Calculated properties

At the transition-state theory on HSE06-D3(BJ)//r2SCAN+rVV10 with a ωB97M-V cluster correction level, the reaction GeH2C4H9* → GeH3* + CH2C(CH3)2(g) (β-hydride elimination; the group's β H atom goes to the Ge atom that bore the alkyl) at the two atoms of one dimer (Ge-GeH2C4H9 and Ge-H) on otherwise H-covered Si(001)-2×1, with its top layer of Ge (2.36 nm² surface cell) (remark: not checked against measurements) shows a log10 of the barrier-crossing rate constant (k in s⁻¹) at 400 °C of -12.5, a log10 of the barrier-crossing rate constant (k in s⁻¹) at 600 °C of -6.5, a log10 of the barrier-crossing rate constant (k in s⁻¹) at 800 °C of -2.7 and a log10 of the barrier-crossing rate constant (k in s⁻¹) at 1000 °C of -0.2.

According to PBE0-D3(BJ)/SMD//B3LYP-D4, the reaction CH3C(O)OOH(aq) + Si(OH)3(Si(SiH3)3)(aq) → CH3COOH(aq) + Si(OH)3(OSi(SiH3)3)(aq) (1 molar in pure water, molecules treated as undissociated, explicit solvent omitted) (remark: checked against only a few measurements) has a reaction free energy at 25 °C of -483.0 kJ mol⁻¹.

At the PBEsol ΔSCF on r2SCAN+rVV10 geometries level, a surface Hf atom (bonded to 5 O and F, and to F of the adsorbate; 3.4 Å below the adsorbate-free surface's top heavy atom) beside intact adsorbed CHF3 on amorphous HfO2 bearing 6.7 fluorine atoms per square nanometer (at a coverage of 0.84/nm²) (remark: its lab check passed, but had no case like this; one small patch, and a learned potential made the glass; the surface is metastable, as it has a lower form; less sure for a transition metal in a compound) shows a Hf 4f7/2 core-level shift with respect to the substrate line of 0.71 eV.

At the r2SCAN level, an O atom (of a hydroxyl; neighbours Ga at 1.88 Å (which has 3 O), Ga at 1.90 Å (4 O); H at 1.013 Å; 1.01 Å from the defect) at an O vacancy holding two H (charge +2; as one H on metal and a hydroxyl; the missing O was bonded to 1 In and 2 Ga; nearest metals Ga at 1.8 Å, Ga at 1.9 Å, In at 2.5 Å, Ga at 3.2 Å and Ga at 3.6 Å) in amorphous In-Ga oxide (In:Ga = 1:5) (remark: not checked against measurements; a learned potential made the glass; without the cell's charged background, about 0.2 eV higher per unit of positive charge; with the core hole its sign may differ) shows an initial-state O 1s core-level shift (CLS) from the mean O binding energy in the defect-free film of 0.97 eV and an initial-state ΔBE(O 1s) vs. the same atom without the defect of 2.27 eV.

According to r2SCAN, an intact Al–O bond close to the SiO2/polar-face Al0.25Ga0.75N interface (0.1 Å into the amorphous SiO2 from interface 1, the metal face, (0001), of Al0.25Ga0.75N against SiO2, total charge 0, reaction: Al-O + H2 → Al-H + H-O) (remark: one path at one site in one model; the reactants have a lower arrangement; only H's modes are counted; not checked against measurements) has a ΔE_ZPE‡ (forward, H) of -0.031 eV, a zero-point correction to the forward migration or reaction barrier for ²H of -0.022 eV, a change in reverse barrier height due to zero-point energy, H case of -0.085 eV, a ZPE(transition state) − ZPE(final state) for deuterium of -0.060 eV, a ZPE correction to the reaction energy (H) of 0.055 eV and a ZPE(final state) − ZPE(initial state), D isotope of 0.039 eV.

At the r2SCAN+rVV10 level, HfO2:La,V (3.12 and 3.12 cat%, respectively) in the monoclinic P21/c phase (relaxed lattice parameters and positions (zero stress), one Hf30LaVO64 SQS, no configurational averaging) (remark: not checked against measurements) shows a one third of the trace of the optical dielectric tensor of 4.76.

According to HSE06, a Si dangling bond (backed by two O and one Ge) near the interface of SiO2 on Ge(001) (1.1 Å into the amorphous SiO2 from interface 2) (remark: one site in one model; a nearby site is lower; a lower state of another sort isn't counted; this method missed its lab check) has an effective correlation energy U for defect charge q = 0 of -0.29 eV.

According to ωB97M-V//ωB97X-D3(BJ), the gas-phase GaF3 + SiCl(CH3)3 ligand-exchange product complex before dissociation into GaClF2 and SiF(CH3)3 (spin singlet) (remark: not checked against measurements) has an enthalpy change from the free reactants at 298 K of -155.3 kJ mol⁻¹.

According to r2SCAN, an In atom (with a share of the trapped electrons; neighbours O at 2.05, 2.19, 2.28 and 2.47 Å; nearest metal In at 2.89 Å; 5.79 Å from the defect) at interstitial H (charge -1; as a hydroxyl; nearest metals In at 2.6 Å, In at 2.7 Å, In at 2.8 Å, Zn at 3.2 Å and In at 3.2 Å) in amorphous mixed oxide of indium, gallium and zinc in the atomic proportions 4:1:1 (remark: not checked against measurements; a learned potential made the glass; it may ionize in a larger cell; metals trap two of the electrons, and in HSE06 such forms are almost never as stable as charge +1; without the cell's charged background, about 0.2 eV higher per unit of positive charge; with the core hole its sign may differ) has an initial-state In 1s core-level shift (CLS) from the mean In binding energy in the defect-free film of 0.07 eV and an initial-state ΔBE(In 1s) vs. the same atom without the defect of 0.15 eV.

According to PBEsol on HSE06 geometries, a vacancy of Ge next to interstitial H in diamond-cubic Ge [Fd-3m] (at the measured lattice, charge 0, spin 1/2, about Cs symmetry, nucleus: Ge with 3 Ge at 2.46 to 2.48 Å and 1 H at 2.75 Å, with the most spin) (remark: probably depends on the cell's size; sensitive to the k-mesh) has a spin-up minus spin-down electron count in the atom's Voronoi cell of 0.195 electrons.

According to r2SCAN + T-matrix and Boltzmann transport, substitutional Ge on the As site (Ge_As) in zinc-blende aluminum arsenide [F-43m] (300 K, defect conc. 1E20/cm3, q = +1, 2 unpaired e⁻, relaxation-time approx., excl. free-carrier scattering) (remark: this method missed its lab check on dopants that give free carriers; the defect's scattering is probably a little low; leaves out scattering by the defect's spin or reorientation; rough, as its electronic state depends on the k-points; sensitive to a small gap between the defect's levels) has a frequency at which the cumulative κ_L reaches 50% of its total of 1.7 THz and a Λ_ph at 50% cumulative κ_ph of 260 nm.

At the r2SCAN+rVV10 level, a loss peak (mostly the rock of CH3 bonded to C) in the infrared difference spectrum (after less before, reacting groups only, field normal to the surface, 20 cm-1 line width) of the step ZnEt* → Zn* + Et* (earlier: ZnEt2 dissociates at its bond to Et) on bare Ir(111) (1.0 nm² cell) (remark: such values missed their lab check in r2SCAN+rVV10; noisy force constants; the product may have lower forms) shows a harmonic normal-mode frequency of 1135 cm⁻¹.

According to r2SCAN ΔSCF, the F–vacancy complex (F_C–V_Si) in 4H-silicon carbide (4H polytype, charge -3, on the Si site with 4 C at 1.88 to 1.89 Å and the C site with 4 Si at 1.88 to 1.90 Å, atom: C with 3 Si at 1.77 Å, 2.1 Å from the defect) (remark: such values missed their lab check) has a C 1s core-level shift relative to the same site in the perfect crystal of -3.10 eV, a ΔE_B(C 1s) relative to the perfect-crystal C site average of -3.12 eV, an initial-state C 1s binding-energy shift with respect to the corresponding site in the pristine crystal of -2.94 eV and a final-state term of the C 1s CLS (referenced to the equivalent site in the defect-free bulk) of -0.16 eV.

According to rev-vdW-DF2, WOCl3(ads) on Si-terminated t-WSi2(112) (O precoverage = 12.1 nm⁻²) (1.24 nm² surface supercell) (remark: the surface itself rearranges; the layer rearranges into a higher form than its reference, and a lower one may exist; an adsorbed state may be short-lived; may include a further rebuilding of the surface) has a net Bader charge of the adsorbate of -2.29 e, an adsorbate-induced work function change of 0.21 eV and a highest harmonic vibrational frequency of the adsorbate of 632 cm⁻¹.

At the transition-state theory on ωB97M(2)//PBE0-D3(BJ) level, the gas-phase reaction Rh(iPr-amd)(chd) + H2 → RhH(chd) + HiPr-amd (chd: 1,3-cyclohexadiene, iPr-amd: N,N'-diisopropylacetamidinato) (remark: not checked against measurements; the saddle lies below the separated products; oxidative addition wasn't searched) shows a log10 k_eff (s⁻¹) per molecule at 100 Pa co-reactant pressure and 400 °C of -1.8.

At the HISS level, C_O with added H near the a-Al2O3/a-InGaZn4O7 interface (z = 1.9 Å into amorphous InGaZn4O7, with z = 0 at interface 1) (remark: one site in one model; includes a wider rearrangement of the stack; an unsure charge correction; the passivant doesn't stay bonded at the defect; not checked against measurements) shows a passivation reaction energy referenced to H2 molecules, with the Fermi level at mid-gap of amorphous InGaZn4O7 (negative = exothermic) of -1.55 eV.

At the r2SCAN level, an O atom (bonded to 2 In and 2 Zn; 3.68 Å from the defect) (the higher in coupling of 2 such) at interstitial H (charge -1; as a hydroxyl; nearest metals Zn at 2.5 Å, Zn at 2.8 Å, In at 2.8 Å, In at 2.8 Å and Zn at 2.8 Å) in amorphous mixed oxide of indium, gallium and zinc in the atomic proportions 5:1:3 (remark: such values missed their lab check; a learned potential made the glass; it may ionize in a larger cell; metals trap two of the electrons, and in HSE06 such forms are almost never as stable as charge +1; includes a lasting rearrangement of the glass; the sign means little, as η is near 1) shows a ¹⁷O quadrupolar coupling constant C_Q of 2.41 MHz and an asymmetry parameter of the nuclear quadrupole interaction of 0.91.

At the PBEsol level, interstitial N in alpha-Al2O3 [R-3c] (charge +3) shows a smallest eigenvalue of the on-site force-constant matrix of N of 24.0 eV/Å², an on-site force constant of N along the intermediate principal axis of 24.0 eV/Å² and a largest eigenvalue of the on-site force-constant matrix of N of 40.2 eV/Å².

At the PBEsol on r2SCAN+rVV10 geometries level, a free-standing (001) film of 6 cation layers cut from monoclinic (P21/c) HfO2 (2×1 cell, bare, doped with 2 Lu for Hf and 1 O vacancy per 53 Å² cell, dopants in the outermost cation layer) (remark: the same calculation in r2SCAN+rVV10 missed its lab check) shows an E(Lu at site) − E(Lu at mid-film), negative if favorable of -0.847 eV per Lu.

According to r2SCAN on HSE06 geometries, the Hf–vacancy complex (Hf_Al–V_Al) in 2H-aluminum nitride (charge 0, spin 1, about Cs symmetry, nucleus: Al with 4 N at 1.87 to 1.89 Å, 1.87 Å from the atom with the most spin, mean of 2 alike, the lower in isotropic coupling's size of 2 such) (remark: the isotropic part lacks core polarization) has an isotropic hyperfine parameter a for ²⁷Al of -15.0 MHz and a ²⁷Al anisotropic hyperfine constant b (A∥ = a + 2b) of 0.48 MHz.

At the LC-ωPBE-D3(BJ)/SMD//B3LYP-D4 level, the aqueous cleavage of the Si-O bond of Si(OH)3-OH by water (helped by acetic acid) (associative alternative to the lowest reaction path identified, at 1 M etchant with 3 more explicit waters) (remark: this method missed its lab check) shows a ΔG‡(25 °C, largest rise from reactants or any earlier minimum) of 76.5 kJ mol⁻¹.

At the rev-vdW-DF2 level, HCHO* on Cl-precovered Rh(111), 6.0 Cl nm⁻² (1.01 nm² surface supercell) (remark: this method missed its lab check on clean surfaces) shows an adsorption energy E_ads (negative = bound) of -0.64 eV and a ΔΔE_ads vs. clean surface (positive = weaker binding) of 0.49 eV.

At the RPBE//r2SCAN+rVV10 level, the removal of one surface atom as Pd(g) on Cl-covered Pd(100) at a coverage of 19.8 Cl atoms/nm², starting from the clean surface (surface unit cell of 1.21 nm²) (remark: not checked against measurements; a rebuilt layer, which a real surface needn't reach; an upper bound; its electronic state is in doubt; r2SCAN+rVV10's magnetism here may be an artefact) shows a ΔE_removal at the most favorable site found, with any ligands drawn from the surface of 3.11 eV.

At the HSE06-D3(BJ)//r2SCAN+rVV10 level, the reaction H(g) + F* → HF(g) (abstraction by a radical) at a surface C atom on otherwise H-passivated diamond(001)-2×1 (with an H-terminated C neighbour, 1.01 nm² supercell) (remark: not checked against measurements) shows a binding energy before reaction (negative if bound) of -0.02 eV, an E(separated products) − E(separated reactants) of -0.71 eV, an energy of the adsorbed products relative to the separated reactants, before desorption of -1.14 eV and an energy needed to release the adsorbed product into the gas phase of 0.44 eV.

At the HSE06 on r2SCAN geometries level, MgZnO2 (Pmc21) with Ge on 12.5% of the Mg sites (2.6×10²¹ cm⁻³) (ordered alloy, periodic array of neutral dopants, at the undoped r2SCAN lattice, no spin-orbit coupling) (remark: not checked against measurements; the host is distorted throughout the cell; one dopant per cell can't show mixed charge states) shows a ratio of free-carrier concentration in the host bands to dopant concentration of 0.00.

According to r2SCAN ΔSCF, the metal atom (of those within 4 Å) whose 1s level changes most at an O vacancy (charge +2) in amorphous In-Ga-Zn oxide (In:Ga:Zn = 2:3:1) (remark: not checked against measurements; a learned potential made the glass; without the cell's charged background, about 0.2 eV higher per unit of positive charge; some sites include a lasting rearrangement of the glass) has a Ga 2p XPS binding-energy shift from the element's average in the defect-free film (mean over 18 Ga-occupied sites) of 0.37 eV, a Ga 2p binding energy minus its mean value in the defect-free film (minimum over 18 Ga sites) of -0.41 eV, a highest Ga 2p core-level shift among 18 Ga sites, relative to the mean Ga 2p binding energy of the defect-free film of 1.05 eV, an In 3d XPS binding-energy shift from the element's average in the defect-free film (mean over 14 In-occupied sites) of 0.50 eV, an In 3d binding energy minus its mean value in the defect-free film (minimum over 14 In sites) of -0.25 eV and a highest In 3d core-level shift among 14 In sites, relative to the mean In 3d binding energy of the defect-free film of 1.05 eV.

At the PBEsol on HSE06 geometries level, the Ge–vacancy complex (Ge_Y–V_O) in bixbyite yttria (charge 0, spin 1/2, on the Y site with 6 O at a mean 2.28 Å, about C1 symmetry, nucleus: O with 1 Ge at 1.92 Å and 3 Y at 2.31 to 2.44 Å, 1.92 Å from the atom with the most spin) (remark: this charge is never the stable one) shows a ¹⁷O hyperfine coupling (A_xx + A_yy + A_zz)/3 of -12.4 MHz, a uniaxial hyperfine constant b of the oxygen-17 nucleus (A∥ = a + 2b) of -6.80 MHz, an oxygen-17 quadrupole coupling constant (QCC) of -2.91 MHz and a spin-up minus spin-down electron count in the atom's Voronoi cell of 0.043 electrons.

At the HSE06 level, Pd on Zr's site in monoclinic ZrO2 [P21/c] (net spin 0 μB at charge 0 and 1 μB at charge -1) (remark: the host also self-traps holes; such energies were too low in their lab check) shows a vertical PL energy, valence band hole captured by the defect at q = -1 of 1.08 eV and a vertical valence-band-to-defect transition energy, initial charge 0 of 3.51 eV.

At the HSE06 ΔSCF on r2SCAN geometries level, an O atom (of a hydroxyl; neighbours Ga at 1.87 Å (which has 4 O), Ga at 1.94 Å (5 O); H at 0.990 Å; 0.99 Å from the defect) at interstitial H (charge +1; as a hydroxyl; nearest metals Zn at 2.3 Å, Ga at 2.4 Å, Zn at 2.5 Å, Ga at 2.6 Å and Zn at 3.1 Å) in amorphous mixed oxide of indium, gallium and zinc in the atomic proportions 1:1:4 (remark: a learned potential made the glass; includes a lasting rearrangement of the glass; without the cell's charged background, about 0.2 eV higher per unit of positive charge) shows an O 1s chemical shift in binding energy, referenced to the average of all O sites in the defect-free film of 1.70 eV.

At the HSE06 on r2SCAN+rVV10 geometries level, polar orthorhombic HfO2 (space group Pca2_1) with 6.25% of the cations replaced by Y and 6.25% by Ta ((001)-oriented film at -2% epitaxial strain, biaxial, one Hf28Y2Ta2O64 special quasirandom structure, uniform switching through the t-phase) shows a calculated E_g (at the transition state) of 5.50 eV.

According to HSE06 on r2SCAN geometries, a Zn atom (bonded to 4 O at 1.90 to 2.00 Å) in amorphous In-Zn mixed oxide with a molar In-to-Zn ratio of 1:1 (defect-free quenched configuration #6) (remark: such values missed their lab check; a learned potential made the glass) has a ⁶⁷Zn quadrupole coupling constant (C_Q) of 17.8 MHz.

At the binary-encounter-Bethe (BEB) theory on G0W0 levels//ωB97X-D3(BJ) level, gaseous In(OH)3 (name: trihydroxoindium) (remark: not checked against measurements) shows an electron energy at which the ionization cross section peaks of 94 eV.